Simulation summary

| Crystal | System | Theory | Remark | Defect level (-1/-2) measured from the valence band edge of monoclinic HfO₂ [eV] |
|---|---|---|---|---|
| Hf on Si's site near the interface of monoclinic HfO2(001) on amorphous SiO2 | 1.6 Å into the amorphous SiO2 from interface 2, at a site bonded to 4 O | HISS | one site in one model; one charge is only metastable; includes a wider rearrangement of the stack; not converged with the cell's size; the same calculation in HSE06 missed its lab check | 6.58 |